Simulation summary

When Th2Se3 in Pnma is calculated with r2SCAN+rVV10, the Th 6d contribution to N(E_F) in states per eV per Th atom is 0.63, the Th 5f contribution to N(E_F) in states per eV per Th atom is 0.36 and the Se 4p contribution to N(E_F) in states per eV per Se atom is 0.047.